{"formula": "TiTaC2", "sg": "R-3m", "case": "substitutional zirconium on the titanium site (Zr_Ti), 1/7 substitution", "xc": "PBEsol", "substitutional energy [eV]": 0.35}
{"formula": "MoSSe", "sg": "P-6m2", "case": "substitutional aluminum on the molybdenum site (Al_Mo) (next to 6 S), 1/8 substitution", "xc": "SevenNet-0 (machine-learned potential)", "remark": "doubtful: it includes the strain energy of another functional's geometry", "substitutional energy [eV]": 1.50}
{"formula": "Ag", "sg": "Fm-3m", "case": "Mn substituting for Ag, 1 in 27", "xc": "r2SCAN", "remark": "doubtful: it includes the strain energy of another functional's geometry", "substitutional energy [eV]": 0.09}
{"formula": "SnSiGe2", "sg": "P-4m2", "case": "substitutional carbon on the germanium site (C_Ge), 1/16 substitution", "xc": "SevenNet-0 (machine-learned potential)", "substitutional energy [eV]": 1.95}
{"formula": "InGaAl2N4", "sg": "Pm", "case": "substitutional germanium on the gallium site (Ge_Ga), 1/4 substitution", "xc": "PBEsol", "substitutional energy [eV]": 1.74}
{"formula": "GeSi5N8", "sg": "Pm", "case": "substitutional oxygen on the nitrogen site (O_N) (site 6 of 8), 1/24 substitution", "xc": "PBEsol", "remark": "doubtful", "substitutional energy [eV]": 0.96}
{"formula": "Mo2S2SeTe", "sg": "P3m1", "case": "Bi substituting for Te, 1 in 4", "xc": "PBE+D3(BJ)", "substitutional energy [eV]": 1.17}
{"formula": "B2 RuAl", "sg": "Pm-3m", "case": "Ag substituting for Ru, 1 in 16", "xc": "PET-OMat-S (machine-learned potential)", "substitutional energy [eV]": 0.36}
{"formula": "Au2PbP2", "sg": "Cmcm", "case": "substitutional magnesium on the gold site (Mg_Au) (2-fold site), 1/12 substitution", "xc": "PBEsol", "substitutional energy [eV]": -0.09}
{"formula": "Al3GaO6", "sg": "R3", "case": "substitutional tin on the aluminum site (Sn_Al) (site 3 of 3), 1/12 substitution", "xc": "PBEsol", "substitutional energy [eV]": 6.52}
{"formula": "MoAl2", "sg": "Cmmm", "case": "substitutional cadmium on the aluminum site (Cd_Al) (site 2 of 3), 1/36 substitution", "xc": "PBE", "remark": "doubtful", "substitutional energy [eV]": 1.61}
{"formula": "Ir2Pd", "sg": "I4/mmm", "case": "Ag substituting for Ir, 1 in 18", "xc": "optB86b-vdW", "remark": "doubtful: it includes the strain energy of another functional's geometry", "substitutional energy [eV]": 1.04}
{"formula": "nevskite (BiSe)", "sg": "P-3m1", "case": "Sb substituting for Bi (site 2 of 3), 1 in 18", "xc": "PBE+D3(BJ)", "substitutional energy [eV]": 0.33}
{"formula": "Cu3Se2", "sg": "Cmm2", "case": "substitutional bromine on the selenium site (Br_Se) (8-fold site), 1/12 substitution", "xc": "PBEsol", "substitutional energy [eV]": 0.08}
{"formula": "perovskite potassium trifluoromagnesate", "sg": "Pm-3m", "case": "substitutional antimony on the magnesium site (Sb_Mg), 1/8 substitution", "xc": "PBE", "remark": "doubtful: it includes the strain energy of another functional's geometry", "substitutional energy [eV]": 8.50}
{"formula": "In2Ga2As3Sb", "sg": "R3m", "case": "substitutional silicon on the gallium site (Si_Ga) (site 2 of 2), 1/8 substitution", "xc": "PBEsol", "remark": "doubtful", "substitutional energy [eV]": 1.16}
{"formula": "GaAlP2", "sg": "P3m1", "case": "substitutional lead on the aluminum site (Pb_Al) (site 2 of 3), 1/9 substitution", "xc": "MACE-MPA-0 (machine-learned potential)", "substitutional energy [eV]": 2.39}
{"formula": "chalcopyrite silver thioaluminate", "case": "substitutional copper on the silver site (Cu_Ag), 1/8 substitution", "xc": "LAK", "remark": "doubtful: it includes the strain energy of another functional's geometry", "substitutional energy [eV]": 0.06}
{"formula": "Sn2Si5Ge7", "sg": "Cm", "case": "substitutional aluminum on the silicon site (Al_Si) (site 3 of 5), 1/15 substitution", "xc": "r2SCAN", "remark": "doubtful", "substitutional energy [eV]": -0.27}
{"formula": "TaMoS2Se2", "sg": "P-6m2", "case": "substitutional chlorine on the sulfur site (Cl_S), 1/8 substitution", "xc": "PBE+D3(BJ)", "substitutional energy [eV]": -0.47}
{"formula": "InGa3Al2N6", "sg": "P-4m2", "case": "substitutional zinc on the indium site (Zn_In), 1/4 substitution", "xc": "PET-OMat-S (machine-learned potential)", "substitutional energy [eV]": 0.27}
{"formula": "Th2SiGeO8", "sg": "I-4m2", "case": "substitutional aluminum on the germanium site (Al_Ge), 1/4 substitution", "xc": "r2SCAN+D3(BJ)-ATM", "remark": "doubtful: it includes the strain energy of another functional's geometry", "substitutional energy [eV]": -1.02}
{"formula": "Bi4SeS", "sg": "P-3m1", "case": "substitutional tellurium on the sulfur site (Te_S), 1/6 substitution", "xc": "PBE+D3(BJ)", "substitutional energy [eV]": 0.47}
{"formula": "TaNbO5", "sg": "P2/m", "case": "substitutional zirconium on the tantalum site (Zr_Ta), 1/4 substitution", "xc": "PBEsol", "substitutional energy [eV]": 0.76}
{"formula": "Ag5PS4Cl2", "sg": "Amm2", "case": "substitutional antimony on the sulfur site (Sb_S) (4-fold site), 1/12 substitution", "xc": "PBE", "remark": "doubtful: it includes the strain energy of another functional's geometry", "substitutional energy [eV]": 1.69}
{"formula": "calcite-type GaBO3", "sg": "R-3c", "case": "Zn substituting for B, 1 in 8", "xc": "r2SCAN", "substitutional energy [eV]": 6.47}
{"formula": "W2GeSi3", "sg": "P2/m", "case": "substitutional antimony on the germanium site (Sb_Ge), 1/4 substitution", "xc": "rev-vdW-DF2", "remark": "doubtful: it includes the strain energy of another functional's geometry", "substitutional energy [eV]": 2.01}
{"formula": "InAlSb2", "sg": "R3m", "case": "substitutional cadmium on the indium site (Cd_In), 1/7 substitution", "xc": "PBE", "remark": "doubtful", "substitutional energy [eV]": 0.41}
{"formula": "LaAu", "sg": "Cmcm", "case": "substitutional silver on the gold site (Ag_Au), -0.5% (001) epitaxial strain, dopant fraction 1/12", "xc": "PBEsol", "substitutional energy [eV]": 1.11}
{"formula": "Mo4S3Se5", "sg": "P3m1", "case": "As substituting for S (site 3 of 3), 1 in 9", "xc": "LDA", "remark": "doubtful: it includes the strain energy of another functional's geometry", "substitutional energy [eV]": 1.83}
{"formula": "GaAlO3", "sg": "R-3", "case": "substitutional lead on the gallium site (Pb_Ga), 1/8 substitution", "xc": "PBEsol", "remark": "doubtful: it includes the strain energy of another functional's geometry", "substitutional energy [eV]": 4.57}
{"formula": "Ge2SbAuTe5", "sg": "P3m1", "case": "substitutional cadmium on the antimony site (Cd_Sb), 1/4 substitution", "xc": "rev-vdW-DF2", "substitutional energy [eV]": -0.43}